{"compound": "Ba2SnGeO6", "space_group": "P-3m1, No. 164", "method": "r2SCAN", "E_form [eV atom⁻¹]": -2.32}
{"compound": "SrNbVO6", "space_group": "P21/c, No. 14", "method": "r2SCAN", "E_form [eV atom⁻¹]": -2.96}